Computed values

individual iron atom adsorbed on TiN(111) with a full oxygen adlayer continuing the nitrogen sublattice; r2SCAN+rVV10 (remark: an idealized termination); shortest distance to an O atom at the most stable adsorption site: 1.94 angstrom; vertical distance above the outermost atom of the clean surface, at the minimum-energy site: 1.00 angstrom; Bader charge at the most stable site: 1.15 e; absolute value of the Hirshfeld-projected spin moment on the adatom, most stable site: 3.25 μB